Calculated properties

[LAK] cubic Pd2AuSn (Fm-3m): DOS within ~0.2 eV of E_F = 0.400 states/eV per atom, average Fermi velocity = 9.318 10⁵ m/s
[HSE06] orthorhombic ScTiIr2 (Cmmm): DOS within ~0.2 eV of E_F = 0.378 states/eV per atom, average Fermi velocity = 5.793 10⁵ m/s
[PBEsol] tetragonal V5Mo2 (I4/mmm): DOS within ~0.2 eV of E_F = 1.210 states/eV per atom, arithmetic mean of the Voigt and Reuss shear moduli = 54.28 GPa, Young's modulus (Voigt–Reuss–Hill average) = 150.5 GPa, elastic tensor component C11 = 359.6 GPa, elastic tensor component C12 = 139.0 GPa, elastic tensor component C13 = 163.6 GPa
[HSE06] trigonal InAuNiSn (P3m1): DOS within ~0.2 eV of E_F = 0.392 states/eV per atom, average Fermi velocity = 9.812 10⁵ m/s, arithmetic mean of the Voigt and Reuss shear moduli = 32.49 GPa, Young's modulus (Voigt–Reuss–Hill average) = 88.05 GPa, elastic tensor component C11 = 129.2 GPa, elastic tensor component C12 = 85.70 GPa
[PBEsol] trigonal Ru3CuAl2 (P3m1), using the Ag3CuAl2 cell parameters: DOS within ~0.2 eV of E_F = 0.964 states/eV per atom, Drude plasma energy ħω_p averaged over directions = 3.738 eV, unscreened plasma energy in the basal plane = 4.240 eV, Drude ħω_p (c-axis component) = 2.444 eV, directionally averaged resistivity–mean free path product = 11.32 10⁻¹⁶ Ω m², ρλ perpendicular to the c-axis = 8.513 10⁻¹⁶ Ω m²
[HSE06] orthorhombic Zr5Si (Cmmm), using the Ta5Si cell parameters: DOS within ~0.2 eV of E_F = 0.924 states/eV per atom
[HISS+SOC] monoclinic La4Sc4SeS (C2/m), using the La4Al4SeS cell parameters: DOS within ~0.2 eV of E_F = 0.629 states/eV per atom
[optB88-vdW] tetragonal La3Zn2Si (P4/mmm): DOS within ~0.2 eV of E_F = 1.067 states/eV per atom
[rev-vdW-DF2] BaSrIn (F-43m): DOS within ~0.2 eV of E_F = 1.302 states/eV per atom, average Fermi velocity = 2.238 10⁵ m/s
[revTPSS] hexagonal YCo3B2 (P6/mmm), using the ScCo3B2 cell parameters: DOS within ~0.2 eV of E_F = 0.534 states/eV per atom, maximum site-projected spin moment = 0.000 Bohr magnetons
[r2SCAN-L] tetragonal MoIr (P4/mmm), using the VIr cell parameters: DOS within ~0.2 eV of E_F = 0.454 states/eV per atom, average Fermi velocity = 7.829 10⁵ m/s
[r2SCAN] hexagonal Mo2BGa (P63/mmc): DOS within ~0.2 eV of E_F = 0.466 states/eV per atom
[HSE06] L12 Ti3Al (Pm-3m): DOS within ~0.2 eV of E_F = 0.635 states/eV per atom
[optB88-vdW] orthorhombic Ag2Zn (Fmmm): DOS within ~0.2 eV of E_F = 0.280 states/eV per atom, average Fermi velocity = 11.52 10⁵ m/s
[optB88-vdW] WNi2Al3 (P4/mmm): DOS within ~0.2 eV of E_F = 0.384 states/eV per atom
[HSE06] tetragonal Ti5MoSi2 (P-4m2): DOS within ~0.2 eV of E_F = 0.991 states/eV per atom
[rev-vdW-DF2] orthorhombic Sc2TiN (Immm), using the Sc2ZrN cell parameters: DOS within ~0.2 eV of E_F = 0.979 states/eV per atom, average Fermi velocity = 2.085 10⁵ m/s
[HSE06] tetragonal Ir5Ni (P4/mmm), +2% biaxial strain in (110), no Poisson relaxation: DOS within ~0.2 eV of E_F = 0.706 states/eV per atom, total energy per atom referenced to zero strain = 26.53 meV atom⁻¹, avg. in-plane stress (+ = tension) = 14.80 GPa
[PBEsol] tetragonal Y3Au2In (P4/mmm): DOS within ~0.2 eV of E_F = 0.664 states/eV per atom, arithmetic mean of the Voigt and Reuss shear moduli = 32.24 GPa, Young's modulus (Voigt–Reuss–Hill average) = 85.40 GPa, elastic tensor component C11 = 111.4 GPa, elastic tensor component C12 = 63.27 GPa, elastic tensor component C13 = 68.44 GPa
[HSE12] VPd (Pmma), +1.5% uniaxial strain along [100]: DOS within ~0.2 eV of E_F = 0.865 states/eV per atom, average Fermi velocity = 4.139 10⁵ m/s, total energy per atom referenced to zero strain = 1.805 meV atom⁻¹, uniaxial normal stress (compression negative) = 3.057 GPa
[PBEsol] hexagonal V4AuC2P (P-6m2), using the Ta4AuC2P cell parameters: DOS within ~0.2 eV of E_F = 0.755 states/eV per atom
[LDA] tetragonal TaWGe (P4/nmm), using the TaVGe cell parameters: DOS within ~0.2 eV of E_F = 0.511 states/eV per atom
[PBEsol] Cu3Au-type Pt3Cd: DOS within ~0.2 eV of E_F = 0.899 states/eV per atom, average Fermi velocity = 4.399 10⁵ m/s
[rev-vdW-DF2] W2NiAl3 (R-3m), -4.5% uniaxial strain along [0001]: DOS within ~0.2 eV of E_F = 0.391 states/eV per atom, total energy per atom referenced to zero strain = 38.21 meV atom⁻¹, uniaxial normal stress (compression negative) = -20.30 GPa